{"compound": "CuLuO2 (11-20) surface", "space_group": "#166", "system": "3.4 Å film", "method": "DFT (PBEsol)", "γ_surf [J/m2]": 0.89}
{"compound": "BiSr2F2 (101) surface", "space_group": "#139", "system": "15.5 Å film", "method": "DFT (PBEsol)", "γ_surf [J/m2]": 0.63}
{"compound": "Cd4ZnTe5", "space_group": "I-4", "system": "(100) surface, 10.1 Å film", "method": "PET-OMAD-S (machine-learned potential)", "γ_surf [J/m2]": 0.49}
{"compound": "SnGe2Se2Te", "space_group": "Cmc21", "system": "(110) surface, 11.4 Å film", "method": "HSE06 hybrid DFT", "γ_surf [J/m2]": 0.04}
{"compound": "TiHf2N (010) surface", "space_group": "#71", "system": "8.1 Å film", "method": "MS0", "remark": "doubtful: it includes the strain energy of another functional's geometry", "γ_surf [J/m2]": 1.99}
{"compound": "manganese aluminum germanide (MnAlGe)", "space_group": "#62", "system": "(100) facet, 9.3 Å film", "method": "r2SCAN meta-GGA", "γ_surf [J/m2]": 1.40}
{"compound": "BiPdMg2 (110) surface", "space_group": "#123", "system": "9.3 Å film", "method": "DFT (PBEsol)", "γ_surf [J/m2]": 0.76}
{"compound": "InPd7Sb2 (100) surface", "space_group": "#139", "system": "4.0 Å film", "method": "optB88-vdW", "remark": "doubtful: it includes the strain energy of another functional's geometry", "γ_surf [J/m2]": 1.23}